Simulation summary

| Formula | Symmetry | Case | Method | Substitution energy [eV] |
|---|---|---|---|---|
| CaAg | Cmcm | Cu substituting for Ag, 1 in 12 | PBE | 0.46 |
| WHfSe₂Te₂ | P6̄m2 | substitutional arsenic impurity at the tellurium site (As_Te), 1/8 substitution | r²SCAN+D3(BJ) | 0.61 |